Simulation summary

| formula | case | functional | remark | thermodynamically stable charge state for all Fermi levels in the Si0.75Ge0.25 gap [e] |
|---|---|---|---|---|
| SiO2 on Si0.75Ge0.25(001) with the in-plane lattice parameter of the Si0.75Ge0.25 fixed to that of Si | Si dangling bond (backed by two Si and one Ge, a centre of the Pb family) with added SH near the interface, in the Si0.75Ge0.25, 0.9 Å away from interface 1 | DFT-r2SCAN | one site in one model; shallow levels aren't counted; a lower structure may be missing; its depth differs with its charge | 0.00 |
| N on Si's site with added H near the interface of pseudomorphic Si0.75Ge0.25 on Si(001) | z = 0.3 Å into Si, with z = 0 at interface 1 | DFT-r2SCAN | one site in one model; shallow levels aren't counted | 0.00 |